Calculated properties

gaseous tBu-dad, name: 1,4-di-tert-butyl-1,4-diazabutadiene
functional: PBE0-D3(BJ)//ωB97X-D3(BJ)
remark: the ion is at best metastable
AIE: 8.13 eV

gaseous CHFBr2, name: dibromofluoromethane
functional: ωB97M-V//ωB97X-D3(BJ)
remark: not checked against measurements
adiabatic ionization potential with rearrangement of the cation: 10.30 eV
adiabatic electron affinity EA_ad (anion fragments into a weakly bound complex): 1.02 eV